Simulation summary

At the transition-state theory on ωB97M-V//r²SCAN+rVV10 level, the reaction O-[C3H9Si]* + HfCp(OMe)3 → O-Hf(C5H5)(OMe)2* + [C3H9Si]OMe (HfCp(OMe)3 = (cyclopentadienyl)trimethoxohafnium) at a full inhibitor layer of (dimethylamino)trimethylsilane (bound by SiMe3(NMe2) + H* → SiC3H9* + C2H7N; 2.8 per nm²) on a-SiO2 (4.1 OH/nm²) (A = 1.45 nm², P = 10 Pa) (remark: not checked against measurements; one patch of a glass that a learned potential made; the slab has a lower form; with estimated vibrations) shows a log10 of the forward rate constant from the adsorbed state (s⁻¹) at 250 °C of -5.6.